* amorphous InGaZnO4, In atom (bonded to 5 O; 3.93 Å from the defect) at interstitial H (charge -1; as a hydroxyl; nearest metals Ga at 2.4 Å, Zn at 2.7 Å, In at 2.7 Å, Ga at 2.9 Å and Ga at 3.0 Å): HSE06 on r²SCAN geometries (remark: such values missed their lab check, which had only other elements; a learned potential made the glass; metals trap two of the electrons, and in HSE06 such forms are almost never as stable as charge +1; includes a lasting rearrangement of the glass) ¹¹⁵In nuclear quadrupole coupling constant (C_Q) 113 MHz
* a-In–Ga–Zn–O with cation ratio In:Ga:Zn = 5:1:3, In atom (bonded to 6 O at 2.15 to 2.28 Å), quenched, defect-free, sample ID 3: LAK on r²SCAN geometries (remark: such values missed their lab check, which had only other elements; a learned potential made the glass; the sign means little, as η is near 1) ¹¹⁵In nuclear quadrupole coupling constant (C_Q) -58 MHz
* a-In–Ga–Zn–O with cation ratio In:Ga:Zn = 1:3:2, In atom (bonded to 5 O at 2.08 to 2.30 Å), quenched, defect-free, sample ID 7: r²SCAN with semicore states (remark: such values missed their lab check, which had only other elements; a learned potential made the glass) ¹¹⁵In nuclear quadrupole coupling constant (C_Q) 185 MHz
* a-In–Ga–Zn–O with cation ratio In:Ga:Zn = 4:1:1, In atom (neighbours O at 2.06, 2.10, 2.10, 2.11 and 2.45 Å; nearest metal Ga at 3.01 Å; 2.39 Å from the defect) at an O vacancy (charge +2; the missing O was bonded to 3 In and 1 Ga; nearest metals In at 2.2 Å, In at 2.3 Å, In at 2.4 Å, Ga at 2.4 Å and In at 3.1 Å): HSE06 on r²SCAN geometries (remark: such values missed their lab check, which had only other elements; a learned potential made the glass) ¹¹⁵In nuclear quadrupole coupling constant (C_Q) 237 MHz, ηQ 0.48
* amorphous In-Zn-O with In:Zn = 5:1, In atom (neighbours O at 2.04, 2.10, 2.11 and 2.34 Å; H at 1.87 Å; nearest metal In at 3.36 Å; 1.87 Å from the defect) at interstitial H (charge -1; as H on metal; nearest metals In at 1.9 Å, In at 2.0 Å, In at 2.7 Å, In at 2.9 Å and In at 3.4 Å): HSE06 on r²SCAN geometries (remark: such values missed their lab check, which had only other elements; a learned potential made the glass; usually not the lowest form at this charge; includes a lasting rearrangement of the glass) ¹¹⁵In nuclear quadrupole coupling constant (C_Q) 82 MHz, ηQ 0.43
* amorphous In-Ga-Zn oxide (In:Ga:Zn = 2:1:2), In atom (bonded to 5 O; to 6 O without the defect; 3.16 Å from the defect) at an O vacancy (charge 0; the missing O was bonded to 2 Ga and 1 Zn; nearest metals Ga at 1.4 Å, Ga at 1.7 Å, Zn at 2.0 Å, Zn at 3.0 Å and In at 3.2 Å): r2SCAN (remark: such values missed their lab check, which had only other elements; a learned potential made the glass) ¹¹⁵In nuclear quadrupole coupling constant (C_Q) -276 MHz, ηQ 0.23
* a-In–Ga–Zn–O with cation ratio In:Ga:Zn = 2:2:1, In atom (neighbours O at 2.05, 2.15, 2.26, 2.40 and 2.64 Å; H at 1.72 Å; nearest metal Ga at 3.20 Å; 1.72 Å from the defect) at interstitial H (charge -1; as H on metal; nearest metals In at 1.7 Å, Ga at 2.5 Å, Ga at 2.6 Å, Ga at 3.3 Å and Ga at 3.3 Å): LAK on r²SCAN geometries (remark: such values missed their lab check, which had only other elements; a learned potential made the glass; the structure isn't a minimum in HSE06; usually not the lowest form at this charge) ¹¹⁵In nuclear quadrupole coupling constant (C_Q) -539 MHz, ηQ 0.85
* a-In–Ga–Zn–O with cation ratio In:Ga:Zn = 2:1:1, In atom (bonded to 6 O at 2.14 to 2.28 Å), quenched, defect-free, sample ID 5: HSE06 on r²SCAN geometries (remark: such values missed their lab check, which had only other elements; a learned potential made the glass) ¹¹⁵In nuclear quadrupole coupling constant (C_Q) 150 MHz
* a-In–Ga–Zn–O with cation ratio In:Ga:Zn = 3:1:1, In atom (with a share of the trapped electrons; neighbours O at 2.16, 2.20, 2.25 and 2.27 Å; nearest metal In at 2.78 Å; 1.99 Å from the defect) at an O vacancy holding one H (charge -1; as H on metal; the missing O was bonded to 3 In; nearest metals In at 1.8 Å, In at 2.0 Å, In at 2.5 Å, Zn at 2.6 Å and In at 3.6 Å): r2SCAN (remark: such values missed their lab check, which had only other elements; a learned potential made the glass; metals trap two of the electrons, and in HSE06 such forms are almost never as stable as charge +1) ¹¹⁵In nuclear quadrupole coupling constant (C_Q) -170 MHz, ηQ 0.77
* amorphous In-Zn-O with In:Zn = 2:1, In atom (bonded to 6 O; 3.51 Å from the defect) at interstitial H (charge +1; as a hydroxyl; nearest metals Zn at 2.7 Å, In at 2.7 Å, In at 2.9 Å, Zn at 3.0 Å and In at 3.2 Å): HSE06 on r²SCAN geometries (remark: such values missed their lab check, which had only other elements; a learned potential made the glass) ¹¹⁵In nuclear quadrupole coupling constant (C_Q) 258 MHz
* amorphous In-Ga-O with In:Ga = 1:1, In atom (bonded to 5 O; 3.99 Å from the defect) at interstitial H (charge -1; as a hydroxyl; nearest metals Ga at 2.3 Å, In at 2.5 Å, In at 2.8 Å, In at 3.1 Å and In at 3.4 Å): r2SCAN (remark: such values missed their lab check, which had only other elements; a learned potential made the glass; metals trap two of the electrons, and in HSE06 such forms are almost never as stable as charge +1; includes a lasting rearrangement of the glass) ¹¹⁵In nuclear quadrupole coupling constant (C_Q) 176 MHz, ηQ 0.77
* a-In–Ga–Zn–O with cation ratio In:Ga:Zn = 5:1:6, In atom (bonded to 6 O at 2.17 to 2.38 Å), quenched, defect-free, sample ID 1: LAK on r²SCAN geometries (remark: such values missed their lab check, which had only other elements; a learned potential made the glass) ¹¹⁵In nuclear quadrupole coupling constant (C_Q) -162 MHz
* amorphous In-Zn-O with In:Zn = 1:3, In atom (bonded to 6 O; 3.65 Å from the defect) at an O vacancy holding one H (charge +1; as H on metal; the missing O was bonded to 1 In and 3 Zn; nearest metals Zn at 2.0 Å, Zn at 2.0 Å, In at 2.4 Å, Zn at 2.4 Å and Zn at 3.2 Å): r2SCAN (remark: such values missed their lab check, which had only other elements; a learned potential made the glass) ¹¹⁵In nuclear quadrupole coupling constant (C_Q) -134 MHz, ηQ 0.81
* amorphous In-Ga-O with In:Ga = 3:1, In atom (neighbours O at 2.02, 2.11, 2.11 and 2.19 Å; nearest metal Ga at 3.07 Å; 2.5 Å from the defect) at an O vacancy (charge +2; the missing O was bonded to 3 In; nearest metals In at 2.3 Å, In at 2.5 Å, In at 2.6 Å, In at 2.6 Å and Ga at 3.5 Å): r2SCAN (remark: such values missed their lab check, which had only other elements; a learned potential made the glass) ¹¹⁵In nuclear quadrupole coupling constant (C_Q) 238 MHz, ηQ 0.78
* amorphous In-Zn-O with In:Zn = 1:1, In atom (bonded to 6 O; 3.93 Å from the defect) at an O vacancy holding one H (charge +1; as H on metal; the missing O was bonded to 3 In and 1 Zn; nearest metals Zn at 2.0 Å, In at 2.2 Å, In at 2.2 Å, In at 2.7 Å and Zn at 3.3 Å): HSE06 on r²SCAN geometries (remark: such values missed their lab check, which had only other elements; a learned potential made the glass) ¹¹⁵In nuclear quadrupole coupling constant (C_Q) -184 MHz
* a-In–Ga–Zn–O with cation ratio In:Ga:Zn = 10:1:1, In atom (bonded to 5 O at 2.02 to 2.26 Å), quenched, defect-free, sample ID 4: r2SCAN (remark: such values missed their lab check, which had only other elements; a learned potential made the glass) ¹¹⁵In nuclear quadrupole coupling constant (C_Q) -370 MHz, ηQ 0.49
* a-In2O3, In atom (bonded to 6 O at 2.08 to 2.37 Å), quenched, defect-free, sample ID 2: r²SCAN with semicore states (remark: such values missed their lab check, which had only other elements; a learned potential made the glass) ¹¹⁵In nuclear quadrupole coupling constant (C_Q) -260 MHz
* a-In–Ga–Zn–O with cation ratio In:Ga:Zn = 1:1:4, In atom (bonded to 5 O; 3.45 Å from the defect) at interstitial H (charge +1; as a hydroxyl; nearest metals Zn at 2.4 Å, Zn at 2.4 Å, Zn at 2.5 Å, Zn at 2.7 Å and Zn at 2.8 Å): r2SCAN (remark: such values missed their lab check, which had only other elements; a learned potential made the glass; the sign means little, as η is near 1) ¹¹⁵In nuclear quadrupole coupling constant (C_Q) -169 MHz, ηQ 0.91
* a-In–Ga–Zn–O with cation ratio In:Ga:Zn = 4:2:3, In atom (bonded to 5 O; 2.78 Å from the defect) at an O vacancy holding one H (charge -1; as H on metal; the missing O was bonded to 1 In, 1 Ga and 1 Zn; nearest metals Zn at 1.8 Å, In at 1.8 Å, In at 2.8 Å, In at 2.9 Å and Ga at 3.1 Å): LAK on r²SCAN geometries (remark: such values missed their lab check, which had only other elements; a learned potential made the glass; metals trap two of the electrons, and in HSE06 such forms are almost never as stable as charge +1) ¹¹⁵In nuclear quadrupole coupling constant (C_Q) 347 MHz
* a-In–Ga–Zn–O with cation ratio In:Ga:Zn = 1:1:2, In atom (bonded to 6 O at 2.03 to 2.44 Å), quenched, defect-free, sample ID 5: r²SCAN with semicore states (remark: such values missed their lab check, which had only other elements; a learned potential made the glass) ¹¹⁵In nuclear quadrupole coupling constant (C_Q) 344 MHz
* a-In–Ga–Zn–O with cation ratio In:Ga:Zn = 2:3:1, In atom (bonded to 6 O at 2.09 to 2.41 Å), quenched, defect-free, sample ID 2: LAK on r²SCAN geometries (remark: such values missed their lab check, which had only other elements; a learned potential made the glass) ¹¹⁵In nuclear quadrupole coupling constant (C_Q) -247 MHz